Computed values

GaAs (gallium arsenide), Cr replacing Ga, charge -1, spin 2, about Cs symmetry, nucleus: As with 3 Ga at 2.41 to 2.44 Å and 1 Cr at 2.48 Å, 2.48 Å from the atom with the most spin by DD-PBE0 on HSE06 geometries → quadrupole coupling constant e²qQ/h of ⁷⁵As -73.7 MHz, spin density integrated over the atom's Voronoi cell -0.050 electrons